compound  symmetry  system  functional  remark  result
cobalt disilicide (CoSi2)  No. 139  aluminum-for-silicon substitution (AlSi), 1-in-16 doping, with -1.2% equibiaxial strain parallel to (001)  GGA-PBE  -  lattice parameter a 3.743 angstrom; c-axis length 5.489 angstrom; mean dopant–neighbour distance over the 4 closest atoms 2.373 angstrom; per-atom volume change ΔV/V0 0.862 %
W2Ta  No. 69  (001) slab, 6.8 Å slab  rev-vdW-DF2  doubtful: it includes the strain energy of another functional's geometry  surface energy σ 3.59 J m-2
AuSn4  Ccce  (110) surface, 11.4 Å film  PBE+D3  doubtful: it includes the strain energy of another functional's geometry  surface energy σ 0.65 J m-2
ZrHfS2Se2  No. 5  -  HSE  -  computed energy gap 2.45 eV
TaNbN2  Amm2  neutral N vacancy, under +3% of biaxial strain in the (11-20) plane, 32-atom cell, from the pure elements  PET-OMAD-S (machine-learned potential)  -  E_f 2.57 eV
ScInAl2N4  P2/m  neutral In-on-Al antisite (site 1 of 2), 32-atom cell  GGA-PBE  -  avg. 1NN radial relaxation around the defect (+ outward, − inward) 0.126 angstrom; max. displacement of host atoms 0.130 angstrom
Sc2Te3  R-3m  -  PBE+D2  -  computed energy gap 0.15 eV
tetragonal europium titanate  -  nitrogen-for-oxygen substitution (NO) (6-fold site), 16.7% N substitution  GGA-PBEsol  -  DOS within ~0.4 eV of EF 0.631 states/eV per atom; spin polarization P close to the Fermi level 97.71 %; net μ_spin per cell 13 μB; maximum spin magnetic moment on a single atom 6.296 μB
SrAlGe  P-6m2  (11-20) surface, 6.4 Å film  PBEsol+SOC  doubtful  work function φ 3.55 eV
In3AsSb2  No. 164  (10-10) slab, 14.2 Å slab  GGA-PBEsol  doubtful  DOS within ~0.2 eV of EF 0.493 states/eV per atom
Ta3TiC3  No. 160  -  GGA-PBE  -  DOS within ~0.2 eV of EF 0.472 states/eV per atom
InBiI2Br4  No. 1  isolated sheet, number of layers: 1  PBE0@PBE  -  computed energy gap 3.79 eV